Relaxed structures from a DFT study of the reaction O-H* + V(NMe2)4 → O-V(NMe2)3* + HNMe2 (first ligand exchange) on hydroxylated α-Al2O3(0001), with 15.3 bridging OH per nm²

They can include metastable forms and reference structures, such as a clean host or a free molecule. Learned potentials proposed many of the starting structures, and made any amorphous part.

A slab (Al49C6H38N3O84V, net moment 1 μB), relaxed in r2SCAN+rVV10 with the first 35 atoms held:
181
Lattice="12.5758 0 0 -6.2879 10.891 0 0 0 27.5" pbc="T T F"
Al 0.001 0 6
Al 8.085 1.556 6
Al 3.594 3.112 6
Al -0.897 4.668 6
Al 7.187 6.224 6
Al 2.696 7.78 6
Al -1.796 9.335 6
O 11.002 0.59 6.137
O 1.299 1.069 6.137
O 3.871 1.453 6.137
O 6.511 2.146 6.137
O 9.383 2.625 6.137
O -0.621 3.009 6.137
O 2.019 3.702 6.137
O 4.892 4.181 6.137
O 7.464 4.565 6.137
O -2.472 5.258 6.137
O 0.401 5.737 6.137
O 2.972 6.121 6.137
O 5.612 6.814 6.137
O -4.091 7.293 6.137
O -1.519 7.677 6.137
O 1.121 8.369 6.137
O 3.994 8.848 6.137
O 6.565 9.233 6.137
O -3.37 9.925 6.137
O -0.498 10.404 6.137
O 2.074 10.789 6.137
Al 5.391 1.038 7.002
Al 0.899 2.594 7.002
Al 8.984 4.149 7.002
Al 4.492 5.705 7.002
Al 0.001 7.261 7.002
Al -4.491 8.817 7.002
Al 3.594 10.373 7.002
Al 2.696 0.518 7.279
Al 10.78 2.075 7.282
Al 6.289 3.63 7.281
Al 1.797 5.188 7.282
Al -2.693 6.743 7.28
Al 5.389 8.3 7.282
Al 0.9 9.854 7.281
O 4.277 0.063 8.277
O 6.79 0.56 8.278
O 9.597 0.935 8.281
O -0.215 1.623 8.28
O 2.298 2.115 8.275
O 5.107 2.489 8.278
O 7.868 3.178 8.284
O 10.381 3.671 8.278
O 0.616 4.046 8.28
O 3.377 4.734 8.283
O 5.889 5.226 8.278
O 8.697 5.599 8.279
O -1.111 6.285 8.277
O 1.404 6.782 8.281
O 4.204 7.154 8.288
O 6.968 7.846 8.277
O -3.093 8.338 8.271
O -0.279 8.71 8.277
O 2.478 9.404 8.28
O 4.992 9.896 8.278
O -4.774 10.27 8.276
Al 3.593 3.109 9.146
Al -0.896 4.667 9.148
Al 7.183 6.225 9.142
Al -1.792 9.329 9.147
Al 0.002 0.001 9.152
Al 8.086 1.553 9.157
Al 2.692 7.787 9.161
Al 5.392 1.029 9.609
Al 0.897 2.596 9.611
Al 8.98 4.149 9.611
Al 4.484 5.708 9.613
Al 0.007 7.263 9.614
Al -4.491 8.821 9.603
Al 3.591 10.377 9.617
O -1.53 7.888 10.441
O 8.362 0.121 10.472
O 11.188 0.487 10.469
O 1.117 0.967 10.465
O 3.87 1.667 10.457
O 6.695 2.034 10.465
O 9.192 2.525 10.473
O -0.624 3.236 10.458
O 2.205 3.581 10.468
O 4.704 4.075 10.468
O 7.457 4.793 10.473
O -2.288 5.144 10.466
O 0.223 5.642 10.478
O 2.965 6.325 10.495
O 5.797 6.706 10.465
O 8.302 7.186 10.451
O 1.322 8.246 10.471
O 3.807 8.746 10.464
O 6.571 9.467 10.452
O -3.183 9.807 10.461
O -0.681 10.291 10.459
Al 2.7 0.499 11.379
Al 10.778 2.081 11.389
Al 6.282 3.629 11.371
Al 1.802 5.175 11.424
Al -2.694 6.739 11.371
Al 5.401 8.332 11.38
Al 0.906 9.84 11.401
Al -0.013 0.04 11.728
Al 8.058 1.58 11.734
Al 3.561 3.09 11.709
Al -0.907 4.686 11.715
Al 7.177 6.263 11.702
Al 2.706 7.765 11.742
Al -1.805 9.345 11.718
O -0.269 8.889 12.517
O 6.931 0.449 12.6
H 4.851 0.56 12.638
O 9.603 1.117 12.575
O -0.416 1.563 12.63
O 2.452 1.967 12.615
O 5.119 2.667 12.553
O 7.641 3.123 12.626
O -2.041 3.57 12.61
O 0.629 4.226 12.56
O 3.163 4.59 12.64
O 5.991 5.173 12.622
O 8.698 5.768 12.573
O -1.312 6.22 12.617
H -0.587 6.864 12.553
O 4.272 7.435 12.591
O 6.794 7.785 12.603
O -2.941 8.216 12.595
H 7.546 8.4 12.627
O 2.292 9.302 12.636
O 5.145 9.812 12.592
O -4.762 10.426 12.561
O -2.214 10.866 12.623
H 0.328 2.188 12.651
H 8.398 3.733 12.652
H 3.983 5.092 12.662
H 3.047 9.915 12.653
O 1.631 6.683 12.756
H 4.693 6.62 12.876
H 2.88 1.657 13.417
H -1.638 3.28 13.432
H 6.384 4.872 13.446
H -2.564 7.961 13.439
H 5.474 9.441 13.414
H 7.231 0.134 13.455
H 9.778 1.356 13.484
H 5.312 2.838 13.473
H 0.815 4.553 13.456
H 8.837 6.089 13.464
H -0.06 8.689 13.456
H -4.598 10.678 13.469
H 3.854 8.591 14.488
V 1.541 6.823 14.563
H -1.035 5.162 14.946
H 1.967 3.251 14.964
H -1.537 7.023 15.144
N 0.239 8.139 15.101
H 1.705 9.65 15.137
N 1.052 5.133 15.215
H -0.347 3.564 15.258
H 3.065 4.561 15.415
H -1.74 8.762 15.422
H 0.04 10.22 15.364
C -0.278 4.631 15.521
C 3.957 8.19 15.492
C 2.068 4.155 15.58
H 4.961 7.748 15.573
C -1.09 7.895 15.622
C 0.747 9.408 15.6
N 2.925 7.208 15.754
H 3.896 9.013 16.22
H 1.966 3.864 16.635
H -0.509 4.717 16.592
H -1.096 7.734 16.711
H 0.88 9.397 16.692
C 2.908 6.827 17.152
H 2.085 6.145 17.36
H 3.849 6.337 17.44
H 2.794 7.709 17.797

A slab (Al49C6H38N3O84V, net moment 1 μB), relaxed in r2SCAN+rVV10 with the first 35 atoms held:
181
Lattice="12.5758 0 0 -6.2879 10.891 0 0 0 27.5" pbc="T T F"
Al 0.001 0 6
Al 8.085 1.556 6
Al 3.594 3.112 6
Al -0.897 4.668 6
Al 7.187 6.224 6
Al 2.696 7.78 6
Al -1.796 9.335 6
O 11.002 0.59 6.137
O 1.299 1.069 6.137
O 3.871 1.453 6.137
O 6.511 2.146 6.137
O 9.383 2.625 6.137
O -0.621 3.009 6.137
O 2.019 3.702 6.137
O 4.892 4.181 6.137
O 7.464 4.565 6.137
O -2.472 5.258 6.137
O 0.401 5.737 6.137
O 2.972 6.121 6.137
O 5.612 6.814 6.137
O -4.091 7.293 6.137
O -1.519 7.677 6.137
O 1.121 8.369 6.137
O 3.994 8.848 6.137
O 6.565 9.233 6.137
O -3.37 9.925 6.137
O -0.498 10.404 6.137
O 2.074 10.789 6.137
Al 5.391 1.038 7.002
Al 0.899 2.594 7.002
Al 8.984 4.149 7.002
Al 4.492 5.705 7.002
Al 0.001 7.261 7.002
Al -4.491 8.817 7.002
Al 3.594 10.373 7.002
Al 2.696 0.519 7.281
Al 10.78 2.075 7.28
Al 6.288 3.631 7.281
Al 1.797 5.187 7.282
Al -2.694 6.743 7.28
Al 5.39 8.299 7.282
Al 0.899 9.854 7.28
O 4.276 0.064 8.28
O 6.789 0.559 8.278
O 9.599 0.933 8.279
O -0.214 1.621 8.278
O 2.299 2.115 8.277
O 5.107 2.489 8.278
O 7.868 3.177 8.281
O 10.38 3.672 8.274
O 0.617 4.046 8.279
O 3.377 4.735 8.285
O 5.89 5.227 8.278
O 8.698 5.601 8.278
O -1.113 6.287 8.278
O 1.402 6.782 8.279
O 4.204 7.154 8.286
O 6.968 7.845 8.281
O -3.094 8.339 8.276
O -0.282 8.711 8.279
O 2.479 9.402 8.278
O 4.993 9.895 8.277
O -4.774 10.268 8.279
Al 0.003 0.001 9.15
Al -0.897 4.666 9.145
Al 7.185 6.222 9.149
Al 8.087 1.554 9.152
Al 3.595 3.11 9.151
Al 2.693 7.784 9.154
Al -1.796 9.331 9.153
Al 5.39 1.034 9.612
Al 0.9 2.597 9.612
Al 8.98 4.149 9.608
Al 4.483 5.705 9.615
Al 0 7.262 9.611
Al -4.492 8.82 9.61
Al 3.593 10.374 9.61
O -0.631 3.231 10.446
O 8.363 0.12 10.462
O 11.189 0.479 10.468
O 1.116 0.967 10.467
O 3.874 1.674 10.463
O 6.697 2.033 10.466
O 9.196 2.52 10.465
O 2.209 3.587 10.468
O 4.709 4.077 10.468
O 7.464 4.79 10.464
O -2.29 5.145 10.464
O 0.218 5.642 10.472
O 2.962 6.337 10.495
O 5.793 6.701 10.47
O 8.295 7.188 10.463
O -1.531 7.892 10.451
O 1.314 8.253 10.464
O 3.808 8.744 10.458
O 6.567 9.46 10.462
O -3.185 9.811 10.47
O -0.684 10.293 10.465
Al 2.703 0.514 11.386
Al 10.78 2.075 11.382
Al 6.294 3.627 11.382
Al 1.789 5.172 11.424
Al -2.699 6.739 11.376
Al 5.394 8.307 11.378
Al 0.903 9.853 11.387
Al -0.016 0.031 11.722
Al 8.066 1.573 11.725
Al 3.577 3.125 11.718
Al -0.915 4.679 11.708
Al 7.162 6.247 11.719
Al 2.672 7.783 11.725
Al -1.807 9.35 11.73
O 0.618 4.202 12.533
O -0.257 8.887 12.526
O 6.935 0.447 12.593
O 9.609 1.099 12.566
O -0.418 1.555 12.625
O 2.46 1.996 12.616
H 0.324 2.185 12.639
O 5.12 2.656 12.567
O 7.668 3.099 12.629
O -2.046 3.56 12.607
H 8.426 3.708 12.648
O 3.186 4.648 12.631
O 6.05 5.109 12.619
H 3.928 5.274 12.602
O 8.705 5.772 12.572
O -1.312 6.212 12.62
H -0.576 6.842 12.555
O 4.231 7.351 12.56
O 6.772 7.772 12.625
O -2.939 8.219 12.605
H 7.527 8.384 12.639
O 2.283 9.314 12.624
O 5.153 9.788 12.616
H 3.035 9.931 12.646
O -4.765 10.438 12.571
O -2.216 10.872 12.629
H 4.839 0.579 12.653
O 1.6 6.675 12.738
H 7.268 0.13 13.434
H 2.876 1.7 13.429
H -1.638 3.271 13.427
H 6.484 4.8 13.418
H 4.346 7.693 13.447
H -2.555 7.955 13.444
H 0.056 8.698 13.422
H 5.576 9.489 13.425
H 9.776 1.357 13.472
H 5.289 2.918 13.471
H 0.739 4.471 13.471
H 8.846 6.076 13.468
H -4.601 10.715 13.472
H 4.542 5.928 14.425
V 1.602 6.626 14.544
H 2.807 4.091 15.061
N 0.895 4.965 15.148
H -1.191 5.196 15.062
H -1.35 7.128 15.073
N 0.53 8.051 15.179
H -1.4 8.894 15.228
H 0.538 10.16 15.202
H 1.482 2.949 15.275
H 2.142 9.399 15.281
C 4.421 6.29 15.443
C -0.871 7.983 15.548
H -0.635 3.598 15.563
C 1.85 3.945 15.561
H 5.181 7.067 15.619
C 1.109 9.312 15.612
C -0.435 4.676 15.651
N 3.084 6.797 15.682
H 4.647 5.461 16.131
H 2.004 3.95 16.65
H -1.005 7.896 16.637
H -0.558 4.94 16.711
H 1.071 9.415 16.707
C 2.896 7.088 17.09
H 1.864 7.367 17.297
H 3.549 7.911 17.417
H 3.145 6.213 17.708

A slab (Al49C6H38N3O84V, net moment 1 μB), relaxed in r2SCAN+rVV10 with the first 35 atoms held:
181
Lattice="12.5758 0 0 -6.2879 10.891 0 0 0 27.5" pbc="T T F"
Al 0.001 0 6
Al 8.085 1.556 6
Al 3.594 3.112 6
Al -0.897 4.668 6
Al 7.187 6.224 6
Al 2.696 7.78 6
Al -1.796 9.335 6
O 11.002 0.59 6.137
O 1.299 1.069 6.137
O 3.871 1.453 6.137
O 6.511 2.146 6.137
O 9.383 2.625 6.137
O -0.621 3.009 6.137
O 2.019 3.702 6.137
O 4.892 4.181 6.137
O 7.464 4.565 6.137
O -2.472 5.258 6.137
O 0.401 5.737 6.137
O 2.972 6.121 6.137
O 5.612 6.814 6.137
O -4.091 7.293 6.137
O -1.519 7.677 6.137
O 1.121 8.369 6.137
O 3.994 8.848 6.137
O 6.565 9.233 6.137
O -3.37 9.925 6.137
O -0.498 10.404 6.137
O 2.074 10.789 6.137
Al 5.391 1.038 7.002
Al 0.899 2.594 7.002
Al 8.984 4.149 7.002
Al 4.492 5.705 7.002
Al 0.001 7.261 7.002
Al -4.491 8.817 7.002
Al 3.594 10.373 7.002
Al 2.696 0.519 7.28
Al 10.78 2.075 7.282
Al 6.289 3.631 7.281
Al 1.797 5.188 7.282
Al -2.694 6.743 7.28
Al 5.39 8.299 7.282
Al 0.899 9.854 7.281
O 4.275 0.065 8.277
O 6.79 0.559 8.278
O 9.598 0.932 8.282
O -0.216 1.623 8.281
O 2.298 2.116 8.277
O 5.107 2.488 8.277
O 7.87 3.176 8.281
O 10.383 3.67 8.278
O 0.616 4.047 8.28
O 3.376 4.735 8.283
O 5.891 5.225 8.274
O 8.7 5.6 8.278
O -1.113 6.287 8.278
O 1.4 6.784 8.279
O 4.204 7.155 8.286
O 6.97 7.845 8.277
O -3.095 8.34 8.273
O -0.281 8.712 8.277
O 2.479 9.402 8.282
O 4.992 9.894 8.28
O -4.776 10.27 8.277
Al 3.596 3.11 9.149
Al -0.896 4.668 9.149
Al 7.186 6.221 9.145
Al -1.795 9.333 9.148
Al 0.002 0.001 9.15
Al 8.086 1.553 9.155
Al 2.69 7.781 9.157
Al 5.39 1.035 9.61
Al 0.9 2.598 9.611
Al 8.983 4.147 9.61
Al 4.485 5.707 9.615
Al -0.001 7.267 9.613
Al -4.492 8.818 9.606
Al 3.59 10.372 9.615
O -1.537 7.892 10.442
O 8.362 0.116 10.472
O 11.187 0.479 10.472
O 1.113 0.967 10.466
O 3.872 1.677 10.461
O 6.698 2.033 10.467
O 9.199 2.519 10.47
O -0.62 3.236 10.461
O 2.206 3.588 10.467
O 4.711 4.077 10.462
O 7.466 4.786 10.464
O -2.286 5.143 10.467
O 0.221 5.647 10.478
O 2.953 6.34 10.482
O 5.805 6.699 10.455
O 8.297 7.187 10.459
O 1.313 8.256 10.472
O 3.808 8.741 10.47
O 6.568 9.458 10.46
O -3.19 9.815 10.463
O -0.689 10.296 10.458
Al 2.698 0.518 11.38
Al 10.783 2.077 11.387
Al 6.293 3.626 11.383
Al 1.801 5.18 11.413
Al -2.699 6.741 11.372
Al 5.401 8.301 11.373
Al 0.889 9.847 11.399
Al 12.557 0.025 11.724
Al 8.066 1.57 11.729
Al 3.576 3.129 11.716
Al -0.909 4.689 11.717
Al 7.166 6.241 11.713
Al 2.685 7.785 11.734
Al -1.821 9.354 11.718
H -0.587 6.865 12.55
O 4.255 7.306 12.511
O -0.283 8.897 12.516
O 6.926 0.449 12.591
H 4.836 0.58 12.643
O 9.611 1.1 12.574
O -0.416 1.55 12.631
O 2.458 1.997 12.617
O 5.116 2.66 12.568
O 7.667 3.097 12.631
O -2.034 3.563 12.615
H 8.423 3.709 12.65
O 0.631 4.237 12.561
O 3.18 4.651 12.612
O 6.051 5.111 12.618
H 3.921 5.278 12.625
O 8.708 5.768 12.569
O -1.313 6.223 12.619
O 6.775 7.764 12.624
O -2.951 8.221 12.597
H 7.532 8.375 12.644
O 2.283 9.312 12.645
O 5.151 9.777 12.609
H 3.024 9.944 12.645
O -4.766 10.438 12.568
O -2.223 10.878 12.624
H 0.337 2.165 12.652
O 1.606 6.711 12.761
H 2.899 1.677 13.409
H -1.617 3.269 13.429
H 6.482 4.806 13.421
H 4.514 7.32 13.429
H -2.57 7.963 13.439
H 5.559 9.459 13.418
H 7.205 0.147 13.457
H 9.769 1.371 13.478
H 5.272 2.939 13.47
H 0.825 4.573 13.451
H 8.851 6.075 13.464
H -0.091 8.702 13.457
H -4.604 10.715 13.47
H 3.697 8.828 14.484
V 1.518 6.862 14.558
H 2.052 3.31 14.919
H -0.995 5.143 14.993
H -1.564 6.99 15.131
N 0.189 8.14 15.114
H 1.605 9.699 15.139
H -0.259 3.558 15.249
N 1.097 5.163 15.223
H 3.128 4.637 15.364
C 3.887 8.358 15.449
H -1.802 8.718 15.441
H -0.074 10.214 15.379
C 2.146 4.205 15.548
C -0.213 4.618 15.539
H 4.925 7.985 15.468
C -1.137 7.86 15.627
C 0.66 9.426 15.61
N 2.933 7.3 15.71
H 3.82 9.143 16.217
H 2.076 3.896 16.6
H -0.426 4.672 16.616
H -1.143 7.68 16.713
H 0.804 9.419 16.7
C 2.995 6.887 17.098
H 2.23 6.146 17.318
H 3.978 6.457 17.341
H 2.845 7.745 17.769

A slab (Al49C6H38N3O84V, net moment 1 μB), relaxed in r2SCAN+rVV10 with the first 35 atoms held:
181
Lattice="12.5758 0 0 -6.2879 10.891 0 0 0 27.5" pbc="T T F"
Al 0.001 0 6
Al 8.085 1.556 6
Al 3.594 3.112 6
Al -0.897 4.668 6
Al 7.187 6.224 6
Al 2.696 7.78 6
Al -1.796 9.335 6
O 11.002 0.59 6.137
O 1.299 1.069 6.137
O 3.871 1.453 6.137
O 6.511 2.146 6.137
O 9.383 2.625 6.137
O -0.621 3.009 6.137
O 2.019 3.702 6.137
O 4.892 4.181 6.137
O 7.464 4.565 6.137
O -2.472 5.258 6.137
O 0.401 5.737 6.137
O 2.972 6.121 6.137
O 5.612 6.814 6.137
O -4.091 7.293 6.137
O -1.519 7.677 6.137
O 1.121 8.369 6.137
O 3.994 8.848 6.137
O 6.565 9.233 6.137
O -3.37 9.925 6.137
O -0.498 10.404 6.137
O 2.074 10.788 6.137
Al 5.39 1.038 7.002
Al 0.899 2.594 7.002
Al 8.984 4.149 7.002
Al 4.492 5.705 7.002
Al 0.001 7.261 7.002
Al -4.49 8.817 7.002
Al 3.594 10.373 7.002
Al 2.696 0.518 7.279
Al 10.78 2.075 7.282
Al 6.289 3.63 7.28
Al 1.797 5.188 7.282
Al -2.693 6.743 7.28
Al 5.389 8.3 7.282
Al 0.9 9.854 7.281
O 4.277 0.063 8.278
O 6.79 0.56 8.278
O 9.597 0.935 8.281
O -0.215 1.623 8.28
O 2.298 2.115 8.275
O 5.107 2.489 8.278
O 7.868 3.179 8.284
O 10.381 3.671 8.278
O 0.616 4.046 8.28
O 3.377 4.734 8.283
O 5.889 5.226 8.278
O 8.698 5.599 8.28
O -1.112 6.285 8.278
O 1.404 6.782 8.281
O 4.204 7.154 8.288
O 6.968 7.846 8.278
O -3.093 8.339 8.272
O -0.279 8.71 8.277
O 2.478 9.404 8.281
O 4.992 9.896 8.278
O -4.774 10.27 8.276
Al 3.593 3.109 9.146
Al -0.896 4.667 9.149
Al 7.184 6.225 9.143
Al -1.792 9.329 9.148
Al 0.002 0.001 9.152
Al 8.086 1.553 9.157
Al 2.692 7.787 9.161
Al 5.392 1.029 9.61
Al 0.897 2.595 9.611
Al 8.98 4.149 9.611
Al 4.484 5.708 9.613
Al 0.007 7.263 9.614
Al -4.491 8.821 9.604
Al 3.59 10.377 9.617
O -1.53 7.888 10.442
O 8.362 0.121 10.473
O 11.188 0.487 10.469
O 1.117 0.967 10.466
O 3.87 1.667 10.458
O 6.694 2.034 10.466
O 9.192 2.525 10.473
O -0.623 3.236 10.459
O 2.205 3.581 10.467
O 4.704 4.075 10.468
O 7.457 4.792 10.473
O -2.288 5.144 10.467
O 0.223 5.642 10.479
O 2.965 6.326 10.495
O 5.797 6.706 10.466
O 8.302 7.186 10.452
O 1.322 8.246 10.472
O 3.808 8.745 10.464
O 6.571 9.467 10.453
O -3.183 9.807 10.462
O -0.681 10.291 10.46
Al 2.7 0.499 11.379
Al 10.778 2.08 11.39
Al 6.283 3.628 11.371
Al 1.802 5.175 11.422
Al -2.694 6.739 11.372
Al 5.401 8.332 11.381
Al 0.905 9.84 11.402
Al -0.013 0.039 11.728
Al 8.058 1.58 11.735
Al 3.56 3.09 11.709
Al -0.907 4.686 11.716
Al 7.177 6.263 11.702
Al 2.706 7.765 11.741
Al -1.806 9.346 11.718
O -0.27 8.889 12.518
O 6.93 0.449 12.6
H 4.85 0.561 12.638
O 9.602 1.117 12.576
O -0.416 1.562 12.63
O 2.452 1.967 12.616
O 5.118 2.667 12.554
O 7.641 3.122 12.627
O -2.04 3.569 12.611
O 0.631 4.225 12.559
O 3.164 4.591 12.638
O 5.992 5.172 12.622
O 8.698 5.768 12.574
O -1.311 6.219 12.618
H -0.586 6.863 12.553
O 4.271 7.435 12.592
O 6.793 7.784 12.604
O -2.941 8.216 12.596
H 7.545 8.4 12.628
O 2.291 9.302 12.636
O 5.145 9.812 12.592
O -4.762 10.426 12.562
O -2.215 10.867 12.623
H 0.329 2.188 12.651
H 8.399 3.732 12.652
H 3.984 5.095 12.655
H 3.046 9.917 12.653
O 1.632 6.683 12.756
H 4.692 6.624 12.886
H 2.884 1.655 13.415
H -1.636 3.277 13.431
H 6.39 4.869 13.445
H -2.562 7.96 13.44
H 5.474 9.442 13.414
H 7.228 0.136 13.456
H 9.777 1.357 13.485
H 5.306 2.848 13.473
H 0.82 4.551 13.455
H 8.835 6.091 13.464
H -0.062 8.686 13.456
H -4.599 10.681 13.469
H 3.845 8.605 14.483
V 1.546 6.818 14.563
H 1.993 3.254 14.953
H -1.021 5.147 14.951
H -1.538 7.011 15.133
N 0.238 8.127 15.103
H 1.694 9.647 15.133
H -0.322 3.552 15.248
N 1.067 5.128 15.217
H 3.084 4.565 15.415
H -1.739 8.745 15.445
H 0.028 10.203 15.386
C -0.259 4.616 15.52
C 3.952 8.206 15.488
C 2.089 4.153 15.576
H 4.961 7.775 15.57
C -1.09 7.874 15.625
C 0.744 9.396 15.607
N 2.932 7.212 15.75
H 3.881 9.029 16.215
H 1.987 3.855 16.629
H -0.488 4.691 16.592
H -1.091 7.692 16.711
H 0.891 9.377 16.696
C 2.918 6.834 17.148
H 2.115 6.129 17.355
H 3.873 6.372 17.44
H 2.778 7.713 17.792

A slab (Al49C6H38N3O84V, net moment 1 μB), relaxed in r2SCAN+rVV10 with the first 35 atoms held:
181
Lattice="12.5758 0 0 -6.2879 10.891 0 0 0 27.5" pbc="T T F"
Al 0.001 0 6
Al 8.085 1.556 6
Al 3.594 3.112 6
Al -0.897 4.668 6
Al 7.187 6.224 6
Al 2.696 7.78 6
Al -1.796 9.335 6
O 11.002 0.59 6.137
O 1.299 1.069 6.137
O 3.871 1.453 6.137
O 6.511 2.146 6.137
O 9.383 2.625 6.137
O -0.621 3.009 6.137
O 2.019 3.702 6.137
O 4.892 4.181 6.137
O 7.464 4.565 6.137
O -2.472 5.258 6.137
O 0.401 5.737 6.137
O 2.972 6.121 6.137
O 5.612 6.814 6.137
O -4.091 7.293 6.137
O -1.519 7.677 6.137
O 1.121 8.369 6.137
O 3.994 8.848 6.137
O 6.565 9.233 6.137
O -3.37 9.925 6.137
O -0.498 10.404 6.137
O 2.074 10.788 6.137
Al 5.39 1.038 7.002
Al 0.899 2.594 7.002
Al 8.984 4.149 7.002
Al 4.492 5.705 7.002
Al 0.001 7.261 7.002
Al -4.49 8.817 7.002
Al 3.594 10.373 7.002
Al 2.696 0.517 7.282
Al 10.781 2.073 7.281
Al 6.288 3.632 7.28
Al 1.798 5.187 7.281
Al -2.693 6.743 7.28
Al 5.391 8.299 7.282
Al 0.898 9.855 7.281
O 4.273 0.07 8.283
O 6.785 0.564 8.282
O 9.596 0.933 8.28
O -0.213 1.617 8.28
O 2.299 2.117 8.288
O 5.103 2.492 8.284
O 7.869 3.177 8.281
O 10.386 3.667 8.278
O 0.617 4.041 8.281
O 3.376 4.735 8.279
O 5.889 5.224 8.275
O 8.704 5.598 8.275
O -1.113 6.287 8.278
O 1.399 6.783 8.279
O 4.204 7.155 8.279
O 6.976 7.843 8.276
O -3.087 8.338 8.276
O -0.285 8.714 8.279
O 2.475 9.405 8.279
O 4.992 9.893 8.274
O -4.772 10.266 8.279
Al -0.893 4.665 9.148
Al 7.19 6.219 9.143
Al 8.083 1.558 9.152
Al 3.594 3.122 9.153
Al 2.693 7.783 9.154
Al -1.795 9.338 9.154
Al 6.29 10.884 9.151
Al 5.383 1.047 9.616
Al 0.907 2.583 9.613
Al 8.985 4.146 9.608
Al 4.489 5.715 9.611
Al 0.005 7.259 9.608
Al -4.487 8.811 9.611
Al 3.583 10.371 9.609
O 5.809 6.709 10.447
O 3.803 8.741 10.448
O 8.348 0.139 10.465
O 11.181 0.461 10.467
O 1.107 0.949 10.471
O 3.865 1.675 10.483
O 6.68 2.056 10.483
O 9.203 2.518 10.464
O -0.612 3.199 10.472
O 2.208 3.615 10.479
O 4.694 4.088 10.473
O 7.471 4.797 10.452
O -2.275 5.12 10.466
O 0.209 5.624 10.463
O 2.966 6.335 10.472
O 8.327 7.181 10.457
O -1.509 7.882 10.467
O 1.302 8.267 10.463
O 6.562 9.441 10.457
O -3.181 9.798 10.471
O -0.695 10.307 10.469
Al 2.694 0.502 11.401
Al 10.783 2.039 11.389
Al 6.286 3.685 11.402
Al 1.793 5.218 11.401
Al -2.662 6.71 11.388
Al 5.385 8.274 11.399
Al 0.895 9.88 11.377
Al 8.069 1.611 11.721
Al 3.597 3.133 11.717
Al -0.903 4.621 11.717
Al 7.21 6.27 11.705
Al 2.703 7.818 11.725
Al -1.805 9.31 11.727
Al 6.252 10.843 11.723
O 2.368 2.027 12.545
O 6.023 5.195 12.542
O 6.864 0.536 12.605
O 9.587 1.089 12.569
O 7.667 3.135 12.611
O -2.02 3.502 12.614
H 8.403 3.769 12.65
O 0.643 4.299 12.632
O 8.73 5.741 12.56
O -1.307 6.133 12.638
H 4.445 6.415 12.622
O 1.495 6.731 12.574
O 4.223 7.359 12.591
O 6.799 7.775 12.606
O -2.905 8.17 12.617
H 7.529 8.414 12.628
O -0.252 9.018 12.629
O 2.274 9.359 12.59
O 5.104 9.74 12.581
H 3.034 9.963 12.633
O -4.767 10.416 12.564
O -2.263 10.818 12.644
H 4.859 0.395 12.75
O -0.444 1.455 12.659
H 0.405 1.912 12.683
O 5.113 2.787 12.663
H 1.063 3.43 12.661
O 3.177 4.61 12.731
H -0.457 6.592 12.671
H 5.541 1.933 12.799
H 0.174 8.182 12.845
H 7.146 0.144 13.436
H -1.625 3.243 13.449
H 6.25 4.941 13.437
H 5.351 9.379 13.435
H 9.751 1.341 13.477
H 2.524 2.049 13.513
H 8.882 6.012 13.465
H 1.798 6.427 13.456
H -2.507 7.923 13.456
H -4.566 10.615 13.478
H 6.114 3.573 14.548
V 3.236 4.524 14.557
H 2.459 8.076 14.903
H 0.282 5.233 15.031
H 0.465 3.255 15.069
N 2.522 2.853 15.177
N 2.242 5.989 15.169
H 4.426 1.958 15.327
H 0.385 6.974 15.258
H 3.954 7.214 15.268
H 0.865 1.582 15.447
C 6.046 4.131 15.483
H 6.805 4.931 15.488
C 0.836 6.014 15.545
C 2.89 7.257 15.495
H 3.076 0.852 15.565
C 1.161 2.627 15.624
N 4.716 4.659 15.699
C 3.43 1.875 15.762
H 6.321 3.436 16.289
H 0.711 5.903 16.631
H 2.753 7.495 16.559
H 1.033 2.825 16.699
H 3.512 1.993 16.852
C 4.554 5.066 17.083
H 3.533 5.388 17.282
H 5.233 5.893 17.333
H 4.791 4.236 17.763
